Computed values

r2SCAN+rVV10//rev-vdW-DF2 run on surface reaction SiH₂I* → SiH₂* + I* on the Si-terminated PtSi(011) surface (axes b < a < c) (remark: the same calculation in rev-vdW-DF2 missed its lab check) finished: activation barrier relative to the adsorbed reactant = 0.31 eV
HSE06-D3(BJ)//r2SCAN+rVV10 run on amorphous SiO2 with 4.1 OH per nm², reaction O-H* + Ru(dmbd)(CO)3 → O-Ru(CO)3(dmbd·H)* (Ru(dmbd)(CO)3 = tricarbonyl(2,3-dimethylbutadiene)ruthenium) at a full inhibitor layer of (dimethylamino)trimethylsilane (bound by SiMe3(NMe2) + H* → SiC3H9* + C2H7N; 2.8 per nm²), 1.45 nm² cell (remark: not checked against measurements; a higher saddle may lie on the way; one patch of a glass that a learned potential made; the slab has a lower form) finished: transition-state energy relative to the separated reactants = 3.17 eV, E_TS − E_IS, with the adsorbed state as initial state (IS) = 3.78 eV
r2SCAN on r2SCAN+rVV10 geometries run on Si₄₄N₆₂H₂₆ model of a-SiN:H with 20% hydrogen content, reaction Si-H + H2S → Si-SH + H2 of one molecule with one Si-H bond, at one 1.48 Å bond picked as typical, with the attacked Si bonded to 2 H and 2 N, and the leaving H to 1 Si (remark: barely checked against measurements; the glass is a bond-switching model; other bonds change too; probably about 0.2 eV too low, to judge by coupled cluster on molecules) finished: transition-state energy relative to the gas-phase molecule and pristine glass = 2.47 eV
ωB97M-V/C-PCM//B3LYP-D4 run on aqueous cleavage of the Hf-O bond of Hf(OH)3-OZr(OH)3 (a cluster model of doped or mixed HfO2) by H3PO4, 3 further explicit waters, etchant at 1 mol/L, a path on which the metal first binds the new group (remark: this method missed its lab check; includes the metal's uptake of water; the metal may hold too few waters; forms with a further bridge, which can be much lower, were left out) finished: Gibbs free energy of the reactant complex relative to the separated reactants at 25 °C = -68.9 kJ/mol, Gibbs energy of activation Δ‡G for TS1 measured from the isolated reactants (formation of the Hf-O bond, 25 °C) = -81.7 kJ/mol, ΔG of the first intermediate (bond unbroken, new non-aqua ligand on the metal) vs. separated reactants at 25 °C = -137.7 kJ/mol, ΔG‡(TS2, H transfer) measured from the separated reactants at 25 °C = -119.6 kJ/mol, G_rel of intermediate 2 after coordination of a new non-water ligand to the metal and before bond cleavage (25 °C, reference: separated reactants) = -145.3 kJ/mol, relative Gibbs energy of the third transition state (Hf-O bond formation, 25 °C, separated reactants = 0) = -150.6 kJ/mol
r2SCAN+rVV10 run on clean RuAl(110) surface, C atom (bonded to H, 2 C and Ni, and to Ru of the surface; one of 2 alike) of intact adsorbed NiCp2, coverage 1.00 per nm² (remark: partly dissociated, with a bond stretched by over 18%) finished: C–H bond length = 1.08 angstrom, minimum bond distance r_min(C–C) = 1.45 angstrom, length of the longest carbon–carbon bond = 1.47 angstrom, C–Ni bond length = 2.26 angstrom, C(adsorbate)-Ru(surface) bond distance = 2.32 angstrom, vertical distance above the highest heavy atom of the adsorbate-free surface = 2.4 angstrom
LAK on r2SCAN geometries run on amorphous In-Ga-Zn oxide (In:Ga:Zn = 1:1:4), O atom (bonded to 1 In and 3 Zn; 3.63 Å from the defect) at an O vacancy holding one H (charge -1; as H on metal; the missing O was bonded to 1 Ga and 2 Zn; nearest metals Ga at 1.9 Å, Zn at 2.0 Å, Zn at 2.5 Å, Zn at 3.5 Å and Zn at 3.6 Å) (remark: such values missed their lab check; a learned potential made the glass; metals trap two of the electrons, and in HSE06 such forms are almost never as stable as charge +1; includes a lasting rearrangement of the glass) finished: ¹⁷O QCC (C_Q) = -3.26 MHz
r2SCAN run on Ta at the Σ7 (0001) twist grain boundary in hcp Ru, substituting for Ru 1.1 Å from the boundary plane, one solute atom per 1.33 nm² (remark: this method missed its lab check) finished: E_seg vs. substitutional solute in bulk Ru (E_seg < 0: segregation favored) = -0.32 eV
HSE06-D3(BJ)//r2SCAN+rVV10 run on amorphous Ta2O5 with 4.7 OH per nm², reaction O-H* + Ru(EtCp)2 → O-Ru(EtCp)* + EtCpH (Ru(EtCp)2 = bis(ethylcyclopentadienyl)ruthenium) at a full inhibitor layer of ethanol (bound by EtOH + OH* → C2H5O* + H2O; 4.7 per nm²), less one molecule per cell,, 1.27 nm² cell (remark: not checked against measurements; one patch of a glass that a learned potential made; the slab has a lower form) finished: adsorbed-product state energy with respect to the isolated reactants = 0.77 eV, reaction energy including product desorption, relative to the separated reactants = 1.30 eV